ωB97M-V/SMD//B3LYP-D4 run on first intermediate (IM1) of the aqueous In(OH)₂(H₂O)-PH₂ + HF reaction (In–P cleavage, InP cluster model), 1 further explicit water, etchant at 1 mol/L, a path on which the metal first binds the new group; at this point: with the bond whole and no new group other than water on the metal finished: Wiberg bond index of the In–P bond to the leaving group = 0.48, IAO partial charge of the central In = 1.52 e, IAO charge q(P) of the leaving atom = 0.21 e